DFT results

formula, space group, case, theory, remark, result, experimental value
tetragonal InGa₂P₃, I4̄m2, "+2.4% biaxial strain in the (001) plane, other dimensions held", GFN1-xTB (tight binding), -, frequency of the lowest Γ-point optical mode (negative values denote imaginary frequencies) 71.09 cm⁻¹, -
rhombohedral RuCu₅, R32, -, r2SCAN, -, (ρλ)_c 18.27 10⁻¹⁶ Ω m², -
delta-AuSn, P6₃/mmc, +0.5% uniaxial strain along [0001], HSE06, -, calculated band gap 0.00 eV, "unstrained AuSn (B8_1, P63/mmc): band gap = 0 eV (a metal, no gap)"
orthorhombic InAl₃PAs₃, Pmm2, -, DD-r2SCANH, -, calculated lowest direct bandgap 2.256 eV, -
tetragonal BaPdSnSi₂, I4mm, -, LAK, -, density of states N(E) averaged over approximately EF ± 0.2 eV 0.348 states/eV per atom, -
monoclinic V₅Ni, P2/m, -, r2SCAN, without LO-TO splitting, highest Γ-point phonon frequency 306 cm⁻¹, -
orthorhombic CdHgZn₃Te₅, Imm2, -, PBEsol, -, polycrystalline transverse sound velocity 1.748 km s⁻¹; Debye temperature derived from elastic moduli 186.8 K, -
Ag2HgGeS3Se, Cm, -, HSE06, -, calculated band gap 1.06 eV, -